{"compound": "CH3NC(ads) on Co(0001)", "method": "rev-vdW-DF2", "smallest bond length between C of the adsorbate and Co of the surface [angstrom]": 1.92, "largest C-N bond length inside the adsorbate [angstrom]": 1.44, "intra-adsorbate C–H bond length [angstrom]": 1.10}